First-principles data

We ran rev-vdW-DF2//r2SCAN+rVV10 on AlMe3 adsorbed on bare InAs(110) (molecular adsorption, coverage 0.64 nm⁻²) (remark: the same calculation in r2SCAN+rVV10 missed its lab check) and found that its energy of adsorption from one-half of an isolated hexamethyldialuminum molecule is -0.55 eV.
We ran DD-r2SCAN on Li on Zn's site next to N on O's site in InGaZnO4 in P2/m (with its cations ordered, in its lowest form at each charge) (remark: the supercell may bias an open shell's anisotropy; not checked against measurements) and found that its minimum principal component of the elastic dipole tensor, charge state -1, Fermi level at the valence band maximum (positive for expansion) is -2.9 eV, its intermediate principal double-force moment of the defect (elastic dipole, positive = expansive), charge -1, Fermi level at the top of the valence band is 0.0 eV and its largest principal elastic dipole component, q = -1, Fermi level referenced to and set at the VBM (positive sign for lattice dilation) is 1.8 eV.
When the gas-phase dissociation Cp⁻ → C5H4 (SMILES [C]1C=CC=C1) + H⁻ (parent molecule: cyclopentadienyl radical) is calculated with ωB97M-V//ωB97X-D3(BJ) (remark: not checked against measurements), the dissociation energy at 0 K is 5.86 eV.
We ran ωB97M-V//PBE0-D3(BJ) on gaseous W(CO)5(PF3) and found that its ground-state spin multiplicity, M = 2S + 1 is 1.
When an O atom (bonded to 2 Si at 1.61 to 1.63 Å with an angle of 140°; 1.9 Å from the defect's centre; 0.3 Å into the amorphous SiO2 from the interface) at an O vacancy with added H (charge +1; 1.3 Å into the Si from the interface) in a stack of SiO2 on Si(001) (model 2) is calculated with PBEsol ΔSCF on HSE06 geometries (remark: atoms' shifts narrowly missed their lab check; one small model of the interface), the O 1s core-level shift relative to the same atom in the defect-free structure is 0.59 eV, the contribution of initial-state effects to the oxygen 1s XPS shift compared with the same atom without the defect is 0.87 eV and the final-state component of the O 1s CLS vs. the same atom in the defect-free cell is -0.28 eV.
When the reaction La-O + NH3 → La-NH2 + H-O of one molecule with one La-O bond in a-LaAlO3 (for cleavage of one typical La–O bond of length 2.45 Å, La center bound to 6 O, departing O bound to 1 Al and 3 La, angles at O of 99°, 112° and 121° to the bond) is calculated with rev-vdW-DF2 on r2SCAN+rVV10 geometries (remark: barely checked against measurements; a learned potential made the glass; other bonds change too; probably about 0.2 eV too low, to judge by coupled cluster on molecules; the search is unsure in glasses with a metal; the attacked bond doesn't fully break; a higher saddle may lie on the way), the energy of the activated complex relative to the free gas and the bare glass is 2.07 eV and the activation barrier ΔE‡ referenced to the molecule's most stable precursor state at the bond is 0.25 eV.
We ran r2SCAN+rVV10 with HSE06 band edges + a hydrogenic model with r2SCAN's band mass on B incorporated on the S sublattice in 2H-molybdenum disulfide in P63/mmc and found that its charge-state transition level (0/1-) referenced to the VBM is 0.09 eV and its charge-state transition level (0/1-) under the CBM is 1.39 eV.
We ran ωB97M-V without VV10//ωB97X-D3(BJ) on gaseous WO2H2 (name: dihydridodioxotungsten) (remark: not checked against measurements) and found that its mean static electronic polarizability volume α′ is 6.71 Å³.
When a surface Zr atom (bonded to 6 O, and to O of the adsorbate; 1.3 Å below the adsorbate-free surface's top heavy atom; one of 2 alike) beside reacted HCOOH (split into CHO2 (on Zr) and H (on O)) on clean (-111) face of ZrO2 in the monoclinic phase (adsorption density 0.75 nm⁻²) is calculated with PBEsol ΔSCF on r2SCAN+rVV10 geometries (remark: its lab check passed, but had no case like this; its calibration, in a metal, may not carry over; other products may be lower; less sure for a transition metal in a compound), the Zr 3d5/2 BE (vs. E_vac of the adsorbate-free surface, one-point calibration to experiment) is 186.50 eV.
When rutile TiO2 ((110) film clamped to the lattice of RhO2, space group Cmm2, the ideal rutile cell's axes a ≤ b, single domain at 0 K and fixed strain) is calculated with DFT-LDA (remark: the same calculation in r2SCAN+rVV10 missed its lab check; the cell is polar, so this may be a frozen ferroelectric's response; undoped rutile TiO2 comes out much too soft), the lowest principal static dielectric constant is 101, the intermediate principal static dielectric constant is 147 and the highest principal value of the static permittivity tensor is 211.
We ran r2SCAN+rVV10 on the reaction Si-O + H2 → Si-H + H-O of one molecule with one Si-O bond in amorphous organosilicate dielectric (SiCOH) averaging 0.33 methyl groups per silicon atom (simulated as Si30C10O55H30) (single typical site: bond length 1.61 Å, Si under attack with 4 O neighbors, departing O with 2 Si neighbors and a bond angle of 142°) (remark: barely checked against measurements; the glass is a bond-switching model; probably about 0.2 eV too low, to judge by coupled cluster on molecules) and found that its energy of the activated complex relative to the free gas and the bare glass is 2.60 eV and its activation barrier ΔE‡ referenced to the molecule's most stable precursor state at the bond is 2.70 eV.
We ran ωB97M(2)//PBE0-D3(BJ) on the gas-phase reaction [Mg(iPr)2]2 → 2 Mg(iPr)2 (remark: not checked against measurements) and found that its ΔH_diss at 298 K is 105.4 kJ mol⁻¹.
When lone antimony atom on a free-standing one-layer GaS membrane with one missing S atom in the top face is calculated with r2SCAN+rVV10 (remark: not checked against measurements; may not be converged), the through-sheet diffusion barrier from above, starting at the landing site is 4.03 eV and the bottom-to-top penetration barrier (E_b) from the as-landed adsorbed state is 1.33 eV.
When C on N's site in beta-Si3N4 in P63/m (charge +1, on the N site with 3 Si at 1.73 Å) is calculated with r²SCAN, the N Bader charge (one atom, 1.7 Å from the defect center) is -1.87 e, the Si Bader charge (mean of 3 atoms, 1.9 Å from defect centre) is 3.01 e, the N Bader charge (mean of 3 atoms, 2.7 Å from defect centre) is -2.31 e, the Si Bader charge (mean of 3 atoms, 2.9 Å from defect centre) is 3.05 e, the N Bader charge (mean of 3 atoms, 2.9 Å from defect centre) is -2.32 e and the N Bader charge (mean of 2 atoms, 3.2 Å from defect centre) is -2.31 e.
When an isolated neutral Al–K atom pair (lowest unrestricted SCF solution located) is calculated with scalar-relativistic LDA (remark: unlike r2SCAN's), the number of excess majority-spin electrons at a distance of 0.15 Å is 0.00, the number of excess majority-spin electrons at a distance of 0.5 Å is 2, the number of excess majority-spin electrons at a distance of 0.6 Å is 2, the number of excess majority-spin electrons at a distance of 0.7 Å is 2 and the number of excess majority-spin electrons at a distance of 0.8 Å is 2.
We ran HSE06-D3(BJ)//r2SCAN+rVV10 on the reaction O-H* + IMe → O* and (IMe·H)* (IMe = 1,3-dimethylimidazol-2-ylidene) on amorphous SiO2 with 4.1 OH per nm² (1.45 nm² cell) (remark: not checked against measurements; one patch of a glass that a learned potential made; the reference surface relaxed to a lower form; the slab has a lower form) and found that its adsorbed-product state energy with respect to the isolated reactants is -2.19 eV.